Calculated properties

HSE06 on r2SCAN geometries predicts that an O atom (bonded to 4 In; 3.44 Å from the defect) at interstitial H (charge -1; as a hydroxyl; nearest metals In at 2.5 Å, In at 2.6 Å, In at 2.7 Å, Zn at 2.8 Å and In at 2.8 Å) in In-Ga-Zn oxide (amorphous, 3:1:1 metal atomic ratio) (remark: such values missed their lab check; a learned potential made the glass; metals trap two of the electrons, and in HSE06 such forms are almost never as stable as charge +1; includes a lasting rearrangement of the glass) has a quadrupole coupling C_Q of ¹⁷O of 3.40 MHz.
harmonic transition-state theory on r2SCAN+rVV10//rev-vdW-DF2 predicts that the reaction MoOCl4* → MoOCl3* + Cl* on Mo(110) precovered with 3.6 C2H5 per nm² (1.12 nm² cell) (remark: the same calculation in rev-vdW-DF2 missed its lab check on clean surfaces' barriers; the layer rearranges into a higher form than its reference, and a lower one may exist; an adsorbed state may be short-lived; it may split as it lands; may be too fast, as any rise to the separated fragments isn't counted) has a log10 of the forward rate constant in s⁻¹ (200 °C) of 10.8, a log10 of the forward rate constant in s⁻¹ (300 °C) of 11.1 and a log10 of the forward rate constant in s⁻¹ (400 °C) of 11.4.
scalar-relativistic ωB97M-V gives an isolated system of one neutral neon atom and one neutral lanthanum atom (lowest electronic state found, relative to the separate atoms) (remark: not checked against measurements) an interaction energy (1.1 Å apart) of 57.61 eV, an interaction energy (1.2 Å apart) of 39.10 eV, an interaction energy (1.3 Å apart) of 27.15 eV, an interaction energy (1.4 Å apart) of 18.99 eV, an interaction energy (1.5 Å apart) of 13.23 eV and an interaction energy (1.6 Å apart) of 9.137 eV.
ωB97M(2)//PBE0-D3(BJ) gives the gas-phase reaction Si(NMe2)4 → SiH(NMe2)3 + MeN=CH2 (remark: not checked against measurements) a reaction enthalpy at 298 K of 164.2 kJ/mol.
transition-state theory on ωB97M-V//r2SCAN+rVV10 gives the reaction O-Hf(C5H5)(NMe2)2* → O-HfH(C5H5)(NMe2)* + MeN=CH2 (β-hydride elimination; following O-H* + HfCp(NMe2)3 → O-Hf(C5H5)(NMe2)2* + HNMe2; the grafted Hf is bonded to one O of the surface) on α-cristobalite SiO2(101) with 4.9 Q3 silanols (single Si-OH) per nm² (1.63 nm² cell) (remark: not checked against measurements; a lower path may exist; the products lie above the transition state) a log10 of the rate constant of crossing the barrier in s⁻¹ (100 °C) of -14.8, a log10 of the rate constant of crossing the barrier in s⁻¹ (200 °C) of -8.9, a log10 of the rate constant of crossing the barrier in s⁻¹ (300 °C) of -5.1 and a log10 of the rate constant of crossing the barrier in s⁻¹ (400 °C) of -2.4.
DFT-r2SCAN predicts that an O atom (bonded to 4 In; 2.73 Å from the defect) at interstitial H (charge -1; as a hydroxyl; nearest metals Zn at 2.4 Å, Ga at 2.5 Å, In at 2.6 Å, In at 2.7 Å and In at 2.8 Å) in amorphous In-Ga-Zn oxide (In:Ga:Zn = 5:1:3) (remark: such values missed their lab check; a learned potential made the glass; metals trap two of the electrons, and in HSE06 such forms are almost never as stable as charge +1) has a quadrupole coupling C_Q of ¹⁷O of -2.43 MHz and a field-gradient asymmetry η of 0.65.
ωB97M-V/SMD//B3LYP-D4 gives Si–Si bond cleavage in the silicon cluster model Si(OH)3-SiH3 by OH⁻ in the presence of N(CH3)4⁺ in aqueous solution (3 further explicit waters, etchant at 1 mol/L, its parts already together, associative path) (remark: this method missed its lab check) a Gibbs energy barrier at 25 °C (largest rise from the reactants or any minimum reached first) of 49.9 kJ/mol and a log10 of the Eyring rate per bond in s⁻¹ (25 °C, 1 mol/L of preassociated etchant) of 4.1.
scalar-relativistic r2SCAN predicts that an isolated system of one neutral chlorine atom and one neutral rhenium atom (lowest electronic state found, relative to the separate atoms) (remark: not checked against measurements) has an interaction energy (0.7 Å apart) of 565.6 eV, an interaction energy (0.8 Å apart) of 343.3 eV and an interaction energy (0.9 Å apart) of 210.4 eV.
LAK ΔSCF on r2SCAN geometries gives an O atom (neighbours Ga at 1.79 Å (which has 4 O), Ga at 1.82 Å (4 O), In at 2.55 Å (4 O); 2.3 Å from the defect) at an O vacancy (charge 0; the missing O was bonded to 2 In and 1 Ga; nearest metals In at 1.0 Å, In at 2.2 Å, Ga at 2.9 Å, Ga at 3.4 Å and Zn at 3.7 Å) in amorphous phase of InGaZnO4 (270 K/ps quench) (remark: not checked against measurements; a learned potential made the glass; the structure isn't a minimum in HSE06) a core-level O 1s binding-energy shift (relative to its element's mean in the defect-free film) of -0.07 eV.
LAK on r2SCAN geometries predicts that an O atom (bonded to 2 Ga and 1 Zn; 3.14 Å from the defect) at an O vacancy holding one H (charge +1; as H on metal; the missing O was bonded to 1 In and 2 Ga; nearest metals Ga at 2.0 Å, In at 2.0 Å, Ga at 2.4 Å, Ga at 3.5 Å and Zn at 3.5 Å) in In-Ga-Zn oxide (amorphous, 2:3:1 metal atomic ratio) (remark: such values missed their lab check; a learned potential made the glass) has a quadrupole coupling C_Q of ¹⁷O of 5.13 MHz.
harmonic transition-state theory on RPBE//rev-vdW-DF2 predicts that CHCC(a) → CHC(a) + C(a) on PtSi(011) (Si termination, b < a < c) (remark: the surface itself rearranges) has a log10 of the forward rate constant in s⁻¹ (200 °C) of -15.9, a log10 of the forward rate constant in s⁻¹ (300 °C) of -10.9, a log10 of the forward rate constant in s⁻¹ (400 °C) of -7.5 and a log10 of the backward rate constant in s⁻¹ (300 °C, per site at unit coverages) of -0.8.
HSE06 on r2SCAN+rVV10 geometries predicts that an antipolar Pbca ZrO2 (100) slab in vacuum (6 cation layers) (indexed on a 10.1 × 5.3 × 5.1 Å cell, bare) (remark: not checked against measurements; the k-mesh can miss a band edge) has an electron affinity (from the bulk band edge, mean of both faces) of 3.05 eV.